Simulation summary

B₃As₂Sb [I4̄m2] (+1% isotropic strain within the (001) plane) was studied in r2SCAN meta-GGA, where its E_strain equals 2.542 meV atom⁻¹ and its mean in-plane stress (negative in compression) equals 2.693 GPa.
zirconium disulphide (ZrS₂) [R3̄m] (+1% isotropic strain within the (0001) plane) was studied in DFT-LDA, where its E_strain equals 2.288 meV atom⁻¹ and its mean in-plane stress (negative in compression) equals 1.663 GPa.
Within r2SCAN meta-GGA, rock-salt GaN [Fm-3m] (-2% biaxial strain in the (111) plane) is found to have an E_strain of 15.17 meV atom⁻¹ and a mean in-plane stress (negative in compression) of -13.46 GPa.
Within r2SCAN meta-GGA, chalcostibite copper antimony disulphide (uniaxially strained by -0.5% along [001]) is found to have an E_strain of 0.087 meV atom⁻¹ and a uniaxial normal stress (compression negative) of -0.267 GPa.
Within DFT-LDA, GePTe₃ [R3̄] (-1.5% isotropic strain within the (0001) plane) is found to have an E_strain of 3.856 meV atom⁻¹ and a mean in-plane stress (negative in compression) of -1.521 GPa.
VCu₃S₃Se [R3m] (uniaxially strained by +0.75% along [112̄0]) was studied in r2SCAN+SOC, where its E_strain equals 0.210 meV atom⁻¹ and its uniaxial normal stress (compression negative) equals 0.450 GPa.
Zn₂Li₂RbCsO₄ [C222] (uniaxially strained by +2% along [001]) was studied in DFT (PBEsol), where its E_strain equals 1.974 meV atom⁻¹ and its uniaxial normal stress (compression negative) equals 2.195 GPa.
Within DFT (PBEsol), Al₃CuNiPt [P3m1] (uniaxially strained by +1.2% along [11̄00]) (remark: doubtful) is found to have an E_strain of 0.383 meV atom⁻¹.
Hg₂Cd₄STe₅ [P3m1] (+1% isotropic strain within the (0001) plane) was studied in DFT (PBEsol), where its E_strain equals 1.492 meV atom⁻¹ and its mean in-plane stress (negative in compression) equals 0.726 GPa.
AlTlLi₂Se₄ [I4̄] (-2% isotropic strain within the (001) plane) was studied in PBEsol+D3(BJ), where its E_strain equals 2.023 meV atom⁻¹ and its mean in-plane stress (negative in compression) equals -0.697 GPa.
Within r2SCAN meta-GGA, chalcopyrite cadmium tin diarsenide [I4̄2d] ((100) in-plane biaxial strain of -1.5%, no out-of-plane cell relaxation) is found to have an E_strain of 4.979 meV atom⁻¹ and a mean in-plane stress (negative in compression) of -1.930 GPa.
Within rVV10, Ga₂SeS [P3m1] (uniaxially strained by +1% along [11̄00]) is found to have an E_strain of 0.629 meV atom⁻¹ and a uniaxial normal stress (compression negative) of 0.844 GPa.
Al₄GaN₂P₃ [I4̄m2] (-1.6% isotropic strain within the (001) plane) was studied in r2SCAN meta-GGA, where its E_strain equals 4.611 meV atom⁻¹ and its mean in-plane stress (negative in compression) equals -2.955 GPa.
Within MACE-MPA-0 (machine-learned potential), RhSn2 [I4/mcm] (+2% biaxial strain in the (110) plane) is found to have an E_strain of 9.739 meV atom⁻¹ and a mean in-plane stress (negative in compression) of 3.685 GPa.
Mo₂S₂SeTe [Cm] (+2% isotropic strain within the (100) plane) was studied in rVV10, where its E_strain equals 9.968 meV atom⁻¹ and its mean in-plane stress (negative in compression) equals 3.712 GPa.
Within PET-MAD-S 1.6 (machine-learned potential), rutile-type ZrO2 [P42/mnm] (+2% biaxial strain in the (001) plane) is found to have an E_strain of 10.30 meV atom⁻¹ and a mean in-plane stress (negative in compression) of 6.229 GPa.
Within PET-OMAD-S (machine-learned potential), GaIn₄Sb₅ [Imm2] (-2.4% isotropic strain within the (001) plane) is found to have an E_strain of 7.090 meV atom⁻¹ and a mean in-plane stress (negative in compression) of -1.404 GPa.
SiP [P-3m1] (-2% biaxial strain in the (0001) plane) was studied in DFT-LDA, where its E_strain equals 9.159 meV atom⁻¹ and its mean in-plane stress (negative in compression) equals -3.864 GPa.
geikielite (magnesium titanium trioxide) (+2% isotropic strain within the (112̄0) plane) was studied in rigid-ion Morse (force field), where its E_strain equals 7.682 meV atom⁻¹ and its mean in-plane stress (negative in compression) equals 5.618 GPa.
silicon(IV) oxide (SiO₂) [C222₁] (uniaxially strained by +4.5% along [001]) was studied in r2SCAN meta-GGA (remark: doubtful: the cell's symmetry or starting geometry may have kept it from a lower structure), where its E_strain equals 4.221 meV atom⁻¹ and its uniaxial normal stress (compression negative) equals 0.377 GPa.
Sr₄SbTe₂Cl [I4/mmm] (+2.4% isotropic strain within the (100) plane) was studied in TM, where its E_strain equals 9.503 meV atom⁻¹ and its mean in-plane stress (negative in compression) equals 1.733 GPa.
Zn₂CdSeTe₂ [P2] (+2.4% strain along the [010] axis, no transverse cell relaxation) was studied in DFT (PBEsol), where its E_strain equals 4.072 meV atom⁻¹ and its uniaxial normal stress (compression negative) equals 2.143 GPa.
Within PET-OMAD-S (machine-learned potential), Be3HgTe4 [P-43m] (+3% biaxial strain in the (110) plane, other dimensions held) is found to have an E_strain of 16.85 meV atom⁻¹ and a mean in-plane stress (negative in compression) of 3.402 GPa.
Within r2SCAN meta-GGA, CdZn₃SSe₂Te [P1] (uniaxially strained by -0.8% along [001]) is found to have an E_strain of 0.332 meV atom⁻¹ and a uniaxial normal stress (compression negative) of -0.539 GPa.
Within r2SCAN meta-GGA, SrRbCO₃F [P6̄m2] (+1% isotropic strain within the (101̄0) plane) is found to have an E_strain of 1.014 meV atom⁻¹ and a mean in-plane stress (negative in compression) of 0.953 GPa.
Within r2SCAN+D3(BJ)-ATM, ZnNa₂KH₅ [Immm] (-0.5% isotropic strain within the (001) plane) is found to have an E_strain of 0.150 meV atom⁻¹ and a mean in-plane stress (negative in compression) of -0.388 GPa.
Within r2SCAN meta-GGA, CaO2 [Immm] (-2.25% biaxial strain in the (100) plane, other dimensions held) is found to have an E_strain of 10.80 meV atom⁻¹ and a mean in-plane stress (negative in compression) of -5.884 GPa.
Within r2SCAN+D3(BJ), As₂OSeS [P1] (-2.4% isotropic strain within the (010) plane) is found to have an E_strain of 3.126 meV atom⁻¹ and a mean in-plane stress (negative in compression) of -1.040 GPa.
NaCsSeF₆ [P312] (-1% isotropic strain within the (0001) plane) was studied in DFT (PBEsol), where its E_strain equals 0.482 meV atom⁻¹ and its mean in-plane stress (negative in compression) equals -0.385 GPa.
Cu₂LiCsBr₄ [I222] (uniaxially strained by -0.5% along [100]) was studied in vdW-DF3-opt1, where its E_strain equals 0.060 meV atom⁻¹ and its uniaxial normal stress (compression negative) equals -0.076 GPa.
Sn₅S₂Te₃ [Cm] (+2% isotropic strain within the (001) plane) was studied in SevenNet-0 (machine-learned potential), where its E_strain equals -1.418 meV atom⁻¹.
Al₂GaN₃ [I4̄m2] (-1% isotropic strain within the (001) plane) was studied in DFT-LDA, where its E_strain equals 1.905 meV atom⁻¹ and its mean in-plane stress (negative in compression) equals -2.946 GPa.